| Crystal | System | Functional | Remark | Result |
|---|---|---|---|---|
| bare β-Si3N4(0001) | Cl atom (in Cl3Si; bonded to Si; one of 2 alike) of reacted SiCl4 (split into Cl3Si (on N and Si) and Cl (on Si)), coverage 0.67 per nm² | HSE06 ΔSCF on r2SCAN+rVV10 geometries | not checked against measurements; the surface is metastable, as it has a lower form; other products may be lower | Cl 2p3/2 XPS chemical shift referenced to the Cl atom bonded to Si in the free SiCl$_{4}$ molecule -1.10 eV |
| Mo(110)-(2×1) with 0.5 ML of O in threefold hollow sites | Cl atom (bonded to Ta; Cl-Ta 2.30 Å) of intact adsorbed TaCl5, at a coverage of 0.89/nm² | PBEsol ΔSCF on r2SCAN+rVV10 geometries | not checked against measurements; at best metastable, as a reacted form is lower; a charge-transfer final state, so the main line may lie higher | chemical shift ΔE$_{b}$ of the Cl 2p3/2 photoelectron line against TaCl$_{5}$ vapour (Cl on Ta, 2.27 Å from its non-hydrogen neighbour) once the substrate's work function before adsorption is added -2.34 eV |
| clean (110) surface of RuAl | Cl atom (bonded to Al and 2 Ru of the surface; one of 2 alike) of reacted Cl2 (split into 2 × Cl (on Al and Ru)), at a coverage of 1.00/nm² | RPBE ΔSCF on r2SCAN+rVV10 geometries | not checked against measurements; other products may be lower | shift in the chlorine 2p3/2 binding energy with respect to chlorine bonded to chlorine in gaseous Cl$_{2}$, once the adsorbate-free surface's work function is added -4.28 eV |
| hydroxylated wurtzite ZnO(0001) with a bridging OH density of 5.6 × 10¹⁴ cm⁻² | Cl atom (in Cl3Hf; bonded to Hf, and to Zn of the surface; one of 2 alike) of the adsorbed product of the step O-H* + HfCl4 → O-HfCl3* + HCl, at a coverage of 0.92/nm² | HSE06 ΔSCF on r2SCAN+rVV10 geometries | not checked against measurements; the slab has an unscreened polarization field; the product may have lower forms | Cl 2p3/2 XPS chemical shift referenced to the Cl atom bonded to Hf in the free HfCl$_{4}$ molecule -4.20 eV |
| am-HfO$_{2}$ with a surface OH concentration of 6.7 per nm² | Cl atom (bonded to B, and to Hf of the surface) of intact adsorbed BCl3, at a coverage of 0.84/nm² | r2SCAN ΔSCF on r2SCAN+rVV10 geometries | not checked against measurements; one small patch, and a learned potential made the glass; a bond of the surface opens | Cl 2p3/2 XPS chemical shift referenced to the Cl atom bonded to B in the free BCl$_{3}$ molecule -3.31 eV; initial-state component of the Cl 2p3/2 binding energy shift with respect to Cl bound to B in gaseous BCl$_{3}$ -1.69 eV; final-state contribution to the Cl 2p3/2 core-level shift relative to Cl bonded to B in gas-phase BCl$_{3}$ -1.62 eV |
| pristine Rh(111) | Cl atom (bonded to Zr, and to Rh of the surface; one of 4 alike) of intact adsorbed ZrCl4, at a coverage of 1.01/nm² | RPBE ΔSCF on r2SCAN+rVV10 geometries | not checked against measurements | ΔBE(Cl 2p3/2) vs. Cl bonded to Zr in ZrCl$_{4}$(g) (adsorbate-free surface work function Φ added) -2.57 eV |
| bare, unpassivated (101) surface of the anatase polymorph of TiO$_{2}$ | Cl atom (bonded to Ti of the surface) of the adsorbed product of the step MoO2Cl* → MoO2* + Cl* (earlier: MoO2Cl2 dissociates at its bond to Cl), at a coverage of 0.86/nm² | PBEsol ΔSCF on r2SCAN+rVV10 geometries | not checked against measurements; the product may have lower forms | Cl 2p3/2 XPS chemical shift referenced to the Cl atom bonded to Mo in the free MoO$_{2}$Cl$_{2}$ molecule -3.43 eV |
| silylated SiO$_{2}$ (α-cristobalite, (101) face) with 2.4 –OSi(CH₃)₃ and 2.4 residual OH per nm² | Cl atom (bonded to Ta; Cl-Ta 2.26 Å) of intact adsorbed TaCl5, at a coverage of 0.61/nm² | r2SCAN ΔSCF on r2SCAN+rVV10 geometries | not checked against measurements; one of several forms of this termination | ΔE$_{b}$(Cl 2p3/2) relative to the Ta-bound Cl site in an isolated TaCl$_{5}$ molecule (2.27 Å from its non-H neighbor) -1.58 eV; initial-state part of the Cl 2p3/2 shift (relative to Cl bonded to Ta in gaseous TaCl5, 2.27 Å from its heavy neighbour) -0.74 eV; final-state (screening) part of the Cl 2p3/2 shift (relative to Cl bonded to Ta in gaseous TaCl5, 2.27 Å from its heavy neighbour) -0.84 eV |
| Ru(0001) with a quarter monolayer of atomic oxygen adsorbed at hcp hollows in a (2×2) arrangement | Cl atom (bonded to 3 Ru of the surface) of reacted WOCl4 (split into Cl3OW (on O and Ru) and Cl (on Ru)), at a coverage of 0.99/nm² | RPBE ΔSCF on r2SCAN+rVV10 geometries | not checked against measurements; other products may be lower | ΔBE(Cl 2p3/2) vs. Cl bonded to W in WOCl$_{4}$(g) (adsorbate-free surface work function Φ added) -2.37 eV |
| pristine Ir(111) | Cl atom (bonded to 3 Ir of the surface) of reacted InCl3 (split into Cl2In (on Ir) and Cl (on Ir)), at a coverage of 0.98/nm² | RPBE ΔSCF on r2SCAN+rVV10 geometries | not checked against measurements; other products may be lower | ΔBE(Cl 2p3/2) vs. Cl bonded to In in InCl$_{3}$(g) (adsorbate-free surface work function Φ added) -1.66 eV |
| pristine Cu(111) | Cl atom (bonded to 3 Cu of the surface) of reacted SiCl2 (split into ClSi (on Cu) and Cl (on Cu)), at a coverage of 1.14/nm² | PBEsol ΔSCF on r2SCAN+rVV10 geometries | not checked against measurements; other products may be lower | ΔBE(Cl 2p3/2) vs. Cl bonded to Si in SiCl$_{2}$(g) (adsorbate-free surface work function Φ added) -2.81 eV |
| 2×1-reconstructed Si(100) slab with both atoms of every dimer singly H-terminated | Cl atom (bonded to Hf; one of 4 alike) of intact adsorbed HfCl4, at a coverage of 0.85/nm² | r2SCAN ΔSCF on r2SCAN+rVV10 geometries | not checked against measurements | Cl 2p3/2 XPS chemical shift referenced to the Cl atom bonded to Hf in the free HfCl$_{4}$ molecule -1.76 eV; initial-state component of the Cl 2p3/2 binding energy shift with respect to Cl bound to Hf in gaseous HfCl$_{4}$ -0.47 eV; final-state contribution to the Cl 2p3/2 core-level shift relative to Cl bonded to Hf in gas-phase HfCl$_{4}$ -1.29 eV |
| hydroxylated α-Al$_{2}$O$_{3}$(0001) termination with 15.3 μ-OH/nm² | Cl atom (in Cl4Mo; bonded to Mo; one of 4 alike) of the adsorbed product of the step O-H* + MoCl5 → O-MoCl4* + HCl, at a coverage of 0.73/nm² | r2SCAN ΔSCF on r2SCAN+rVV10 geometries | not checked against measurements; the product may have lower forms | Cl 2p3/2 XPS chemical shift referenced to the Cl atom bonded to H in the free HCl molecule -4.65 eV; initial-state component of the Cl 2p3/2 binding energy shift with respect to Cl bound to H in gaseous HCl -1.98 eV; final-state contribution to the Cl 2p3/2 core-level shift relative to Cl bonded to H in gas-phase HCl -2.67 eV |
| clean (110) surface of InP | Cl atom (bonded to In of the surface) of the adsorbed product of the step HfCl4 → HfCl3* + Cl*, at a coverage of 0.68/nm² | PBEsol ΔSCF on r2SCAN+rVV10 geometries | not checked against measurements; the product may have lower forms | Cl 2p3/2 XPS chemical shift referenced to the Cl atom bonded to Hf in the free HfCl$_{4}$ molecule -3.55 eV |
| surface-hydroxylated m-ZrO$_{2}$($\bar{1}$11) (4.5 OH_br/nm²) | Cl atom (in Cl3Hf; bonded to Hf, and to Zr of the surface; accepting an H bond from O) of the adsorbed product of the step O-H* + HfCl4 → O-HfCl3* + HCl, at a coverage of 0.75/nm² | r2SCAN ΔSCF on r2SCAN+rVV10 geometries | not checked against measurements; the product may have lower forms | Cl 2p3/2 XPS chemical shift referenced to the Cl atom bonded to Hf in the free HfCl$_{4}$ molecule -2.69 eV; initial-state component of the Cl 2p3/2 binding energy shift with respect to Cl bound to Hf in gaseous HfCl$_{4}$ -1.40 eV; final-state contribution to the Cl 2p3/2 core-level shift relative to Cl bonded to Hf in gas-phase HfCl$_{4}$ -1.29 eV |
| bare cubic TaN(100), distorted | Cl atom (in Cl2HSi; bonded to Si, and to Ta of the surface; one of 2 alike) of reacted SiHCl3 (split into Cl2HSi (on Ta) and Cl (on Ta)), coverage 0.65 per nm² | PBEsol ΔSCF on r2SCAN+rVV10 geometries | not checked against measurements; the thin slab distorts; the surface is metastable, as it has a lower form; the slab is probably too thin, so it may be 0.4 eV off; other products may be lower | ΔBE(Cl 2p3/2) vs. Cl bonded to Si in SiHCl$_{3}$(g) (adsorbate-free surface work function Φ added) -2.89 eV |
| bare CoSi2(111), ending in a Si-Co-Si trilayer | Cl atom (in Cl3Ti; bonded to Ti) of reacted TiCl4 (split into Cl3Ti (on Co and Si) and Cl (on Co and Si)), coverage 0.91 per nm² | PBEsol ΔSCF on r2SCAN+rVV10 geometries | not checked against measurements; other products may be lower | ΔBE(Cl 2p3/2) vs. Cl bonded to Ti in TiCl$_{4}$(g) (adsorbate-free surface work function Φ added) -2.97 eV |
| 2×1-reconstructed Ge(100) slab with both atoms of every dimer singly H-terminated | Cl atom (in ClMoO2; bonded to Mo) of the adsorbed product of the step Ge-H* + MoO2Cl2 → Ge-MoO2Cl* + HCl, at a coverage of 0.78/nm² | PBEsol ΔSCF on r2SCAN+rVV10 geometries | not checked against measurements; the product may have lower forms; less sure, as electrons probably drifted into a level that the hole pulls down | Cl 2p3/2 XPS chemical shift referenced to the Cl atom bonded to Mo in the free MoO$_{2}$Cl$_{2}$ molecule -2.80 eV |
| pristine (010) facet of Pnma NiSi (smallest lattice constant b) | Cl atom (bonded to Si of the surface) of reacted BCl3 (split into BCl2 (on Ni and Si) and Cl (on Si)), at a coverage of 0.89/nm² | r2SCAN ΔSCF on r2SCAN+rVV10 geometries | not checked against measurements; the thin slab distorts; the surface is metastable, as it has a lower form; other products may be lower | ΔBE(Cl 2p3/2) vs. Cl bonded to B in BCl$_{3}$(g) (adsorbate-free surface work function Φ added) -3.71 eV; ΔBE_initial(Cl 2p3/2) vs. Cl bonded to B in BCl$_{3}$(g), with Φ of the adsorbate-free surface added -0.79 eV; final-state contribution to the Cl 2p3/2 core-level shift relative to Cl bonded to B in gas-phase BCl$_{3}$, with the work function of the adsorbate-free surface added -2.92 eV |
| (10$\bar{1}$0) surface of AlN with one NH$_{2}$ group bound to each outermost aluminum atom and one hydrogen atom to each outermost nitrogen atom | Cl atom (bonded to Hf; one of 4 alike) of intact adsorbed HfCl4, at a coverage of 1.08/nm² | r2SCAN ΔSCF on r2SCAN+rVV10 geometries | not checked against measurements | Cl 2p3/2 XPS chemical shift referenced to the Cl atom bonded to Hf in the free HfCl$_{4}$ molecule -3.65 eV; initial-state component of the Cl 2p3/2 binding energy shift with respect to Cl bound to Hf in gaseous HfCl$_{4}$ -2.64 eV; final-state contribution to the Cl 2p3/2 core-level shift relative to Cl bonded to Hf in gas-phase HfCl$_{4}$ -1.01 eV |